Relaxed structures from a DFT study of these cases:
- O on N's site with added H near the interface of Si3N4 on the polar faces of GaN
- O on N's site near the interface of Si3N4 on the polar faces of GaN

They can include metastable forms and reference structures, such as a clean host or a free molecule. Learned potentials proposed many of the starting structures, and made any amorphous part.

A periodic cell (Ga75H22N145OSi50), relaxed in HSE06:
293
Lattice="11.4786 0 0 -0.4415 11.4701 0 -0.2932 -0.2245 23.9293" pbc="T T T"
H 7.27 10.207 0.046
N 10.158 1.223 0.451
N 0.015 6.63 0.536
N 9.183 4.404 0.68
N 6.144 4.962 0.732
N 4.306 11.115 0.746
N 7.002 1.957 0.807
N 3.839 2.72 0.829
N 0.761 3.563 0.836
N 3.038 5.774 0.835
N 2.147 8.857 0.802
N 10.533 9.633 0.803
N 1.682 0.427 0.867
N 5.255 8.076 0.871
N 8.283 7.367 0.953
N 7.411 10.37 1.032
Ga 8.743 2.497 1.251
Ga 4.749 6.238 1.347
Ga 9.222 10.961 1.332
Ga 6.535 0.261 1.433
Ga 3.373 0.909 1.448
Ga 0.401 1.678 1.365
Ga 5.695 3.164 1.398
Ga 10.951 4.874 1.413
Ga 1.776 7.03 1.351
Ga 10.12 7.839 1.36
Ga 3.901 9.358 1.419
Ga 0.839 10.176 1.41
Ga 2.583 4.093 1.471
Ga 7.843 5.559 1.451
Ga 6.956 8.595 1.623
N 0.352 1.739 3.344
N 8.803 2.502 3.272
N 10.968 4.828 3.336
N 4.851 6.236 3.283
N 1.67 7.087 3.327
N 10.079 7.845 3.326
N 3.892 9.455 3.311
N 9.204 10.923 3.315
N 6.544 0.197 3.395
N 3.468 0.971 3.402
N 5.662 3.24 3.364
N 2.572 4.023 3.414
N 7.888 5.54 3.376
N 0.818 10.109 3.382
N 6.909 8.582 3.539
Ga 7.021 1.989 3.949
Ga 1.683 0.443 3.981
Ga 10.089 1.228 3.992
Ga 3.897 2.75 4.021
Ga 0.811 3.512 3.994
Ga 9.22 4.263 3.979
Ga 6.116 5.01 3.987
Ga 3.052 5.856 3.991
Ga -0.058 6.602 4.005
Ga 8.319 7.33 4.026
Ga 5.045 8.031 4.008
Ga 2.17 8.839 4.027
Ga 10.532 9.64 3.983
Ga 7.431 10.406 4.015
Ga 4.345 11.18 4.019
H 3.667 7.635 4.852
N 7.008 1.987 5.931
N 9.215 4.275 5.936
N 6.113 5.052 5.946
N 10.52 9.647 5.948
N 1.688 0.459 5.963
N 10.092 1.224 5.959
N 3.908 2.729 5.979
N 0.804 3.503 5.955
N 3.016 5.757 5.984
N -0.057 6.579 5.96
N 8.353 7.339 5.973
N 2.106 8.896 6.001
N 7.457 10.419 5.973
N 4.354 11.132 5.981
O 5.339 8.121 6.182
Ga 6.559 0.211 6.602
Ga 3.45 0.953 6.613
Ga 0.379 1.73 6.622
Ga 8.764 2.493 6.586
Ga 5.674 3.244 6.584
Ga 2.568 3.99 6.614
Ga 10.984 4.787 6.59
Ga 7.888 5.549 6.569
Ga 4.763 6.252 6.618
Ga 1.722 7.08 6.59
Ga 10.124 7.871 6.606
Ga 7.114 8.654 6.64
Ga 3.857 9.389 6.629
Ga 0.792 10.163 6.633
Ga 9.223 10.922 6.617
N 8.762 2.496 8.541
N 5.67 3.239 8.539
N 10.996 4.789 8.546
N 7.883 5.564 8.506
N 4.795 6.29 8.548
N 1.723 7.084 8.538
N 6.551 0.193 8.565
N 3.453 0.957 8.573
N 0.392 1.726 8.599
N 2.58 4.006 8.573
N 10.117 7.901 8.558
N 7.021 8.632 8.559
N 3.901 9.35 8.553
N 0.816 10.15 8.606
N 9.219 10.91 8.579
Ga 9.21 4.298 9.132
Ga -0.046 6.597 9.144
Ga 8.352 7.345 9.142
Ga 5.247 8.081 9.145
Ga 10.091 1.229 9.199
Ga 6.996 1.981 9.188
Ga 3.903 2.742 9.218
Ga 0.834 3.51 9.247
Ga 6.135 5.013 9.164
Ga 3.012 5.793 9.202
Ga 2.132 8.855 9.225
Ga 7.453 10.41 9.211
Ga 4.325 11.139 9.184
Ga 1.71 0.443 9.285
Ga 10.548 9.679 9.295
N 10.066 1.242 11.139
N 9.202 4.338 11.056
N 6.145 4.981 11.112
N 3.01 5.8 11.146
N -0.056 6.632 11.064
N 8.351 7.371 11.051
N 5.251 8.043 11.079
N 4.284 11.086 11.117
N 6.995 1.961 11.156
N 3.901 2.751 11.173
N 0.83 3.526 11.242
N 2.15 8.829 11.181
N 7.433 10.396 11.174
N 1.721 0.425 11.265
N 10.555 9.74 11.327
Ga 6.478 0.159 11.724
Ga 8.777 2.562 11.701
Ga 10.963 4.865 11.659
Ga 7.875 5.617 11.725
Ga 4.801 6.247 11.71
Ga 10.097 7.893 11.742
Ga 7.003 8.583 11.711
Ga 5.669 3.213 11.78
Ga 1.678 7.048 11.821
Ga 3.935 9.275 11.753
Ga 3.493 0.958 11.865
Ga 0.356 1.71 11.851
Ga 2.609 4.049 11.923
Ga 9.133 11.002 11.878
Ga 0.933 10.103 12.01
H 3.743 1.108 13.448
H 0.212 1.512 13.393
N 6.109 0.012 13.556
N 8.947 2.948 13.553
N 10.798 5.194 13.591
N 8.086 5.767 13.638
N 5.019 6.089 13.603
N 9.995 7.809 13.636
N 6.983 8.268 13.598
N 1.398 7.127 13.742
N 4.058 8.67 13.743
N 2.95 4.275 13.799
N 9.028 -0.003 13.944
N 5.578 3.126 13.874
H -0.014 4.53 14.013
N 1.567 9.81 13.96
H 6.547 3.38 14.095
Si 9.158 4.567 14.084
H 4.266 9.602 14.129
Si 8.4 7.408 14.155
Si 5.495 7.598 14.197
Si -0.22 6.83 14.269
Si 4.552 4.639 14.361
H 0.458 2.648 14.466
Si 2.382 8.333 14.483
H 9.324 10.973 14.496
Si 5.61 1.335 14.59
Si 6.962 11.18 14.626
Si 8.843 1.715 14.718
N 0.558 3.394 15.156
N 7.264 1.373 15.29
Si 2.178 3.909 15.271
Si 0.899 10.592 15.255
N 1.525 0.799 15.506
N 9.211 4.318 15.748
N 10.676 10.643 15.678
N 3.369 2.739 15.842
N 4.66 0.464 15.904
N 10.109 1.833 15.909
N 5.693 7.643 15.906
N 8.467 7.851 15.859
N 6.588 10.17 15.925
N -0.392 6.782 16.016
N 4.699 4.83 16.089
Si 10.621 3.456 16.174
N 2.805 8.037 16.17
Si -0.093 0.8 16.283
Si 3.023 1.178 16.277
H 9.049 5.103 16.363
N 1.946 5.254 16.4
Si 7.036 8.584 16.438
Si 9.805 7.578 16.9
Si 4.377 7.926 16.9
N 1.289 10.022 16.893
Si 5.273 10.863 16.918
Si 4.529 3.339 16.982
H 6.412 2.052 17.06
Si 3.44 5.394 17.201
Si 0.491 5.748 17.157
Si -0.362 10.193 17.299
N 4.245 9.574 17.52
N 11.072 4.21 17.613
Si 2.511 9.159 17.598
N 5.684 2.351 17.712
H 6.812 6.052 17.839
N 2.58 1.359 17.918
N 10.302 8.91 17.937
N -0.142 0.309 18.003
N 9.401 6.429 18.092
N 4.06 6.697 18.099
N 6.844 0.117 18.169
N 3.493 4.004 18.198
N 7.083 8.767 18.15
H 2.034 0.619 18.33
N 0.602 6.745 18.588
H 8.741 2.14 18.682
Si 7.929 5.99 18.796
Si 2.67 2.729 18.933
Si 7.367 10.36 18.875
Si 10.064 3.889 19.049
Si 5.896 1.274 19.144
N 9.656 2.206 19.117
N 8.357 4.422 19.329
N 2.109 8.843 19.329
Si 10.368 0.682 19.42
Si 10.567 6.513 19.379
N 8.977 10.672 19.495
Si 10.106 9.295 19.637
Si 6.503 8.123 19.716
Si 4.277 6.274 19.82
N 4.975 -0.073 19.94
Si 1.602 7.263 19.936
N 1.305 3.03 19.968
N 3.827 2.286 20.095
N 10.93 4.976 20.075
N 5.43 4.899 20.165
N 7.496 6.856 20.246
N 2.565 5.86 20.269
N 9.89 7.774 20.319
N 4.896 7.923 20.264
N 6.642 9.752 20.312
N 6.4 2.473 20.352
Si 7.115 4.036 20.426
N 2.136 0.321 20.493
Si 1.125 4.657 20.614
N -0.025 9.887 20.583
Si 1.719 10.064 20.568
Si 4.898 3.359 20.743
Si 3.771 0.73 20.783
Si 4.782 9.739 20.792
N 10.992 0.931 21.137
Si 1.131 1.6 21.051
H -0.383 10.699 21.1
N 0.69 7.357 21.545
Si 8.685 7.368 21.472
H 0.146 8.217 21.494
N 3.141 9.893 21.656
Si 7.258 10.091 21.914
N 8.371 0.273 22.157
N 7.372 4.287 22.158
N 0.766 4.826 22.321
N 8.187 8.735 22.325
N 4.517 3.631 22.397
N 9.538 6.021 22.357
N 5.529 10.151 22.389
H 7.573 0.813 22.507
N 4.073 0.948 22.453
Si 9.809 1.249 22.509
N 1.675 2.3 22.535
N 10.123 3.023 22.527
H 5.504 6.106 22.549
Si -0.176 6.23 22.643
Si 8.971 4.388 22.834
Si 5.798 4.706 22.918
Si 4.056 10.844 22.935
Si 3.426 2.409 23.037
Si 0.379 3.348 23.044
H 1.877 8.631 23.711
H 10.178 9.396 23.714
H 5.051 7.922 23.787
H 7.924 7.328 23.877

A periodic cell (Ga75H22N145OSi50, charge +1, net moment 1 μB), relaxed in HSE06:
293
Lattice="11.4786 0 0 -0.4415 11.4701 0 -0.2932 -0.2245 23.9293" pbc="T T T"
H 7.243 10.325 0.017
N 10.157 1.234 0.432
N 0.004 6.635 0.49
N 9.186 4.404 0.663
N 6.15 4.973 0.718
N 6.993 1.974 0.804
N 3.847 2.708 0.799
N 0.74 3.563 0.801
N 5.275 8.124 0.843
N 2.172 8.907 0.774
N 10.536 9.645 0.781
N 4.306 11.101 0.766
N 1.683 0.452 0.853
N 8.296 7.365 0.916
N 7.417 10.418 1.006
Ga 8.74 2.5 1.244
N 3.048 5.796 1.183
Ga 4.867 6.302 1.298
Ga 1.692 7.127 1.261
Ga 10.119 7.854 1.341
Ga 9.23 10.985 1.314
Ga 6.529 0.284 1.444
Ga 3.377 0.9 1.447
Ga 0.382 1.679 1.358
Ga 5.693 3.176 1.397
Ga 2.538 3.969 1.399
Ga 10.942 4.881 1.4
Ga 7.864 5.562 1.442
Ga 0.827 10.209 1.388
Ga 3.914 9.363 1.478
Ga 7.013 8.637 1.555
Ga 3.027 5.841 3.206
N 0.351 1.757 3.336
N 8.795 2.513 3.264
N 10.972 4.841 3.325
N 4.878 6.349 3.328
N 1.638 7.155 3.28
N 10.098 7.855 3.305
N 9.219 10.948 3.294
N 6.53 0.207 3.398
N 3.475 0.961 3.401
N 5.646 3.275 3.359
N 2.558 3.979 3.37
N 7.879 5.554 3.365
N 3.905 9.37 3.409
N 0.811 10.139 3.36
N 6.999 8.627 3.47
Ga 1.678 0.467 3.986
Ga 10.088 1.247 3.992
Ga 7.013 2.008 3.954
Ga 3.902 2.747 4.034
Ga 0.797 3.522 4.008
Ga 9.215 4.271 3.978
Ga 6.113 5.032 4.01
Ga -0.062 6.607 4.01
Ga 8.352 7.335 4.009
Ga 5.229 8.101 3.991
Ga 2.11 8.878 4.019
Ga 10.525 9.655 3.976
Ga 7.46 10.449 4.005
Ga 4.345 11.176 4.051
H 3.007 5.711 5.191
N 7.004 1.991 5.929
N 9.22 4.277 5.932
N 10.525 9.647 5.937
N 1.689 0.46 5.962
N 10.09 1.226 5.955
N 3.9 2.747 5.986
N 0.812 3.511 5.963
N 6.119 5.043 5.955
N -0.062 6.583 5.959
N 8.334 7.341 5.953
O 5.223 8.09 5.986
N 2.133 8.867 5.968
N 7.447 10.418 5.958
N 4.348 11.152 5.996
N 3.02 5.796 6.194
Ga 6.562 0.218 6.614
Ga 3.443 0.966 6.634
Ga 0.371 1.727 6.635
Ga 8.762 2.495 6.593
Ga 5.676 3.236 6.607
Ga 10.98 4.788 6.606
Ga 7.898 5.546 6.578
Ga 10.106 7.878 6.609
Ga 7.082 8.652 6.607
Ga 3.839 9.424 6.647
Ga 0.795 10.163 6.631
Ga 9.221 10.921 6.619
Ga 2.553 3.948 6.69
Ga 4.827 6.244 6.684
Ga 1.664 7.121 6.657
N 8.758 2.496 8.543
N 7.879 5.561 8.509
N 6.989 8.625 8.521
N 6.546 0.194 8.569
N 3.447 0.962 8.585
N 0.387 1.725 8.605
N 5.664 3.239 8.554
N 2.574 4.002 8.616
N 10.995 4.788 8.555
N 4.799 6.294 8.585
N 1.709 7.093 8.575
N 10.105 7.901 8.556
N 3.895 9.349 8.556
N 0.817 10.146 8.598
N 9.212 10.906 8.575
Ga 9.208 4.295 9.143
Ga 8.336 7.346 9.139
Ga 10.084 1.225 9.207
Ga 6.995 1.98 9.203
Ga 6.142 5.005 9.195
Ga 3.004 5.796 9.236
Ga -0.067 6.596 9.168
Ga 5.237 8.088 9.177
Ga 7.445 10.403 9.207
Ga 4.322 11.144 9.198
Ga 1.705 0.441 9.299
Ga 3.905 2.737 9.254
Ga 0.821 3.504 9.279
Ga 2.126 8.863 9.256
Ga 10.544 9.678 9.3
N 8.342 7.372 11.047
N 10.062 1.237 11.144
N 9.199 4.335 11.063
N 6.144 4.975 11.132
N -0.063 6.628 11.079
N 5.247 8.044 11.097
N 4.28 11.083 11.126
N 6.994 1.957 11.165
N 3.902 2.746 11.197
N 3.006 5.798 11.167
N 2.149 8.829 11.198
N 7.43 10.389 11.169
N 1.718 0.421 11.274
N 0.825 3.521 11.263
N 10.554 9.738 11.327
Ga 6.478 0.154 11.729
Ga 8.775 2.559 11.711
Ga 10.958 4.861 11.675
Ga 7.875 5.617 11.735
Ga 4.8 6.243 11.727
Ga 10.09 7.894 11.748
Ga 7.001 8.583 11.724
Ga 5.671 3.207 11.802
Ga 1.672 7.047 11.835
Ga 3.932 9.277 11.778
Ga 3.489 0.952 11.884
Ga 0.35 1.701 11.866
Ga 2.605 4.043 11.942
Ga 9.129 10.997 11.882
Ga 0.928 10.1 12.025
H 0.201 1.5 13.407
H 3.741 1.099 13.466
N 6.11 0.003 13.56
N 8.946 2.942 13.561
N 10.796 5.188 13.603
N 8.086 5.763 13.645
N 5.019 6.082 13.616
N 9.994 7.806 13.64
N 6.984 8.264 13.606
N 2.954 4.268 13.811
N 1.397 7.12 13.752
N 4.06 8.664 13.757
N 9.028 -0.01 13.947
N 5.581 3.117 13.887
H -0.016 4.525 14.024
N 1.571 9.803 13.967
H 6.55 3.37 14.11
Si 9.155 4.562 14.094
H 4.266 9.594 14.148
Si 8.402 7.403 14.161
Si 5.497 7.591 14.206
Si -0.221 6.825 14.274
Si 4.556 4.631 14.372
H 0.458 2.643 14.469
Si 2.382 8.325 14.492
H 9.325 10.965 14.496
Si 5.612 1.325 14.596
Si 6.964 11.171 14.63
Si 8.843 1.707 14.723
N 0.559 3.386 15.162
N 7.265 1.362 15.298
Si 2.18 3.897 15.279
Si 0.901 10.587 15.258
N 1.527 0.793 15.51
N 10.679 10.635 15.679
N 9.208 4.31 15.758
N 4.662 0.452 15.908
N 10.108 1.825 15.915
N 3.372 2.729 15.852
N 5.696 7.631 15.914
N 8.47 7.845 15.864
N 6.588 10.159 15.928
N -0.389 6.774 16.019
N 4.707 4.818 16.099
Si 10.621 3.447 16.177
N 2.806 8.029 16.179
Si -0.092 0.792 16.282
Si 3.027 1.165 16.279
H 9.052 5.097 16.371
N 1.952 5.241 16.408
Si 7.038 8.575 16.439
Si 9.808 7.571 16.9
Si 4.379 7.916 16.905
N 1.293 10.018 16.897
Si 5.274 10.851 16.917
Si 4.536 3.326 16.988
H 6.414 2.035 17.061
Si 3.446 5.38 17.206
Si 0.494 5.738 17.154
Si -0.359 10.185 17.298
N 4.249 9.564 17.526
N 11.075 4.202 17.616
Si 2.515 9.154 17.597
N 5.689 2.336 17.717
H 6.813 6.036 17.832
N 2.591 1.341 17.924
N 10.309 8.901 17.939
N -0.14 0.3 18.003
N 9.404 6.42 18.09
N 4.064 6.686 18.103
N 6.853 0.103 18.17
N 3.502 3.991 18.209
N 7.087 8.754 18.152
H 2.037 0.603 18.329
H 8.761 2.13 18.636
N 0.606 6.733 18.587
Si 7.931 5.979 18.788
Si 2.671 2.715 18.93
Si 7.372 10.346 18.875
Si 10.068 3.878 19.048
Si 5.912 1.255 19.141
N 9.653 2.196 19.118
N 8.36 4.413 19.327
N 2.114 8.834 19.33
Si 10.366 0.671 19.412
Si 10.569 6.504 19.372
N 8.98 10.659 19.498
Si 10.111 9.286 19.635
Si 6.502 8.111 19.71
Si 4.28 6.266 19.816
N 4.982 -0.086 19.944
Si 1.608 7.253 19.925
N 1.298 3.018 19.957
N 3.804 2.28 20.121
N 10.935 4.968 20.079
N 5.434 4.891 20.172
N 7.494 6.843 20.24
N 2.569 5.849 20.27
N 9.894 7.763 20.316
N 4.897 7.911 20.269
N 6.64 9.739 20.312
N 6.393 2.462 20.353
Si 7.113 4.023 20.412
N 2.141 0.303 20.495
Si 1.135 4.648 20.597
N -0.024 9.873 20.59
Si 1.719 10.048 20.568
Si 4.894 3.351 20.734
Si 3.775 0.715 20.78
Si 4.784 9.723 20.791
Si 1.133 1.585 21.035
N 10.993 0.922 21.129
H -0.38 10.688 21.103
N 0.696 7.35 21.535
Si 8.682 7.358 21.455
H 0.159 8.216 21.486
N 3.141 9.871 21.666
Si 7.264 10.073 21.907
N 8.371 0.26 22.147
N 7.369 4.277 22.15
N 0.786 4.824 22.317
N 9.532 6.006 22.336
N 8.19 8.718 22.324
N 4.511 3.629 22.395
N 5.532 10.128 22.398
H 7.568 0.807 22.47
N 4.082 0.924 22.454
Si 9.808 1.24 22.487
N 1.675 2.292 22.522
N 10.118 3.02 22.501
H 5.489 6.103 22.546
Si -0.189 6.221 22.594
Si 8.968 4.381 22.815
Si 5.804 4.699 22.89
Si 4.057 10.819 22.94
Si 3.431 2.386 23.005
Si 0.364 3.337 23.005
H 1.944 8.742 23.685
H 10.176 9.406 23.691
H 7.952 7.314 23.836
H 5.05 8.025 23.761
